First-principles data

Compound	System	Functional	Valence band maximum of the slab's upper half relative to vacuum [eV]	Lowest unoccupied eigenvalue of the upper half of the slab, aligned to the vacuum level [eV]
rearranged form of fluorinated monoclinic HfO2(-111), with F	1.31 nm² supercell	r2SCAN+rVV10	-9.97	-4.01